Calculated properties

[DFT (r2SCAN)] InZr2CS2 [P-3m1]: theoretical band gap = 0.0 eV
[DFT (r2SCAN)] B42Mg30Sr [P-62m, no. 189]: theoretical band gap = 0.0 eV
[r2SCAN+rVV10] CdFPSr [P4/nmm, no. 129]: theoretical band gap = 1.7 eV
[hybrid DFT (HSE06)] Cu21Mn3Si3O12(PO4)5 [P1]: theoretical band gap = 1.8 eV
[hybrid DFT (HSE06)] SiO2 [R-3c]: theoretical band gap = 7.6 eV [experiment: SiO2 (amorphous, fused silica): band gap = 9.0 eV (298 K)]
[hybrid DFT (HSE06)] CoPSe [Pbca, no. 61]: theoretical band gap = 1.5 eV
[DFT (r2SCAN)] Nb8O12Rb3 [I4mm, no. 107]: theoretical band gap = 0.0 eV
[G0W0 with spin-orbit coupling] Zn2RuCl6 [C2/m]: theoretical band gap = 3.8 eV